At the DD-RSH-CAM level, C replacing Si in beta-Si3N4 (remark: a charge may not be stable; the carriers may be the host's own) shows a maximum stable charge state, q_max of 2 e. According to r²SCAN, a Zn atom (bonded to 4 O; 2.60 Å from the defect) at interstitial H (charge +1; as a hydroxyl; nearest metals Ga at 2.3 Å, Zn at 2.4 Å, Zn at 2.5 Å, Zn at 2.6 Å and In at 3.1 Å) in amorphous In-Ga-Zn-O (In:Ga:Zn = 1:1:2) (remark: not checked against measurements; a learned potential made the glass; without the cell's charged background, about 0.2 eV higher per unit of positive charge; with the core hole its sign may differ) has a Zn 1s binding energy shift in the initial-state approximation, relative to the Zn mean in the pristine film of 0.72 eV and an initial-state Zn 1s core-level binding energy shift relative to the same atom in the defect-free structure of 0.15 eV. According to r²SCAN+rVV10, an anatase TiO2 supercell of 16 formula units with 4 O replaced by F and 1 Ti vacancy (most stable of the configurations tested, unstressed) (remark: this method missed its lab check; these methods wrongly put other TiO2 phases below rutile) has an E − E_rutile of 14.5 meV per formula unit. At the ωB97X-D3(BJ) level, gaseous AlH2(nPr)⁺ (doublet, cation of: dihydrido(propyl)aluminium) shows a ZPE of 2.863 eV. According to ωB97M-V//ωB97X-D3(BJ), the gas-phase ligand exchange Cu(P(CH3)3)(acac) + AlH3 → CuH(P(CH3)3) + AlH2(acac) (acac: acetylacetonate) (remark: not checked against measurements) has a H(TS) − ΣH(isolated starting reactants) at 298 K for step 2 of 2 on the singlet path of -159.9 kJ/mol. At the r²SCAN ΔSCF level, Ge replacing Si neighboring an interstitial H atom in quartz (SiO2) (space group P3_221) (charge -1, atom: O with 1 H at 0.98 Å and 1 Si at 1.59 Å, 1.0 Å from the defect) (remark: such values missed their lab check) shows an O 1s binding energy shift with respect to the pristine bulk of -1.72 eV, an initial-state contribution to the O 1s core-level shift relative to the perfect crystal of -1.83 eV and a final-state term of the O 1s CLS (referenced to the defect-free bulk) of 0.11 eV. According to detailed balance with unit sticking on rev-vdW-DF2, HN(CH3)2(ads) on the mixed Mo–Si termination of tetragonal MoSi2(110) (remark: this method missed its lab check on binding energies) has a lg(k_des/s⁻¹) at T = 200 °C of 3.5, a lg(k_des/s⁻¹) at T = 300 °C of 5.8 and a lg(k_des/s⁻¹) at T = 400 °C of 7.4. At the LDA level, polar orthorhombic (Pca21) Hf0.5Zr0.5O2 ((111) film at +1% biaxial strain, one quasi-random Hf16Zr16O64 cell, single domain, axis 1 the long one and 3 along the polarization as counted from fluorite) (remark: not checked against measurements) shows an elastic constant C44 of 89 GPa, an elastic constant C55 of 91 GPa and an elastic constant C66 of 131 GPa.